Computed values

[DD-RSH-CAM] InAlP2 (P-4m2), As at the Al position: As–P nearest-neighbour bond length for charge +2 = 2.35 Å, distance of the As atom from the lattice site, charge +2 = 0.00 Å, As–P nearest-neighbour bond length for charge -1 = 2.51 Å, distance of the As atom from the lattice site, charge -1 = 0.01 Å